DFT results

Task: estimate the r²SCAN result for Fe5CaSr4O15 (P4/m, no. 83).
Answer: E_form -2.3 eV/atom

Q: What does r²SCAN give for Fe3C4H6S3 (C2/m, no. 12)?
A: The E_form is -0.3 eV/atom.

Task: estimate the r²SCAN result for CuHf2O5 (P-1).
Answer: largest local moment 0.61 μB, magnetization 0.00 T and ferromagnetic stabilization energy relative to the lowest competing magnetic order -59 meV per magnetic atom

Q: What does r2SCAN+rVV10 give for NdTm4OsTe4 (Cm)?
A: The mass density is 8.83 g/cm^3, the energy relative to the most stable decomposition products is 51 meV/atom and the density of states at the Fermi energy is 0.26 per eV per atom.